DFT results

[DFT (LDA)] C2 Hf1 Si1 (space group No. 186): lowest optical phonon at the zone centre (negative if imaginary) = 46.02 cm⁻¹